Computed values

formula & case & method & remark & net Ru growth per cycle (100 °C) [atoms/nm²] & net Ru growth per cycle (200 °C) [atoms/nm²] & net Ru growth per cycle (300 °C) [atoms/nm²] & net Ru growth per cycle (400 °C) [atoms/nm²] \\
\hline
thermal ALD of Ru on Ru(0001) from Ru(CH2CHCHCH2)(CO)3, then (CH3)2NNH2 & doses: 10 Pa for 2 s then 100 Pa for 10 s, with 5 s purges & a mean-field microkinetic model on r2SCAN+rVV10//rev-vdW-DF2 (worse than guessing on published processes) & this model missed its lab check; the precursor already loosens a ligand as it lands; the model has no sink for the precursor's carbon, so any that stays limits growth; no growth of Ru, with solid C favoured; that may be false, as this functional puts deposition too far uphill & 0.00 & 0.00 & 0.00 & 0.00 \\